Calculated properties

crystal; symmetry; system; theory; remark; result
trigonal Ti3MnC2As2; P3m1; -; DFT (r2SCAN); -; "density of states within about 0.4 eV of the Fermi energy 0.423 states/eV per atom; spin polarization around the Fermi energy -11.66 %; max. atomic spin moment m_s 2.435 Bohr magnetons"
rhombohedral BiV5Zr6C2; R3m; middle pair; hybrid DFT (HSE06); doubtful: the cells may differ in a second way, such as a distortion that only some of them made, so their differences needn't come from the stated change; density of states within about 0.4 eV of the Fermi energy 0.675 states/eV per atom
cubic In2Ag; Fm-3m; neutral indium vacancy, 24-atom cell; HISS; -; density of states within about 0.4 eV of the Fermi energy 0.311 states/eV per atom
cubic Ga12PtTb4; Im-3m; aluminum-on-gallium substitution (12-fold site), 1 in 24; DFT (PBEsol); -; "density of states within about 0.4 eV of the Fermi energy 1.571 states/eV per atom; spin polarization around the Fermi energy -84.60 %; net spin magnetic moment per cell 47.08 Bohr magnetons; max. atomic spin moment m_s 5.894 Bohr magnetons"
rhombohedral Al3AuSc2; R-3m; neutral carbon interstitial defect, 24-atom cell; hybrid DFT (HSE06); -; density of states within about 0.4 eV of the Fermi energy 0.440 states/eV per atom
rhombohedral Al4Cu3; R-3m; -; DFT (r2SCAN); -; density of states within about 0.4 eV of the Fermi energy 0.297 states/eV per atom
Chevrel-phase Mo6KS8; -; carbon-on-sulfur substitution (3-fold site), 1 in 16; DFT (r2SCAN); -; density of states within about 0.4 eV of the Fermi energy 0.474 states/eV per atom
tetragonal Al5Nb3; P4/mmm; gallium-on-aluminum substitution (next to 6 Al and 6 Nb), 1 in 20; DFT (r2SCAN); -; density of states within about 0.4 eV of the Fermi energy 0.402 states/eV per atom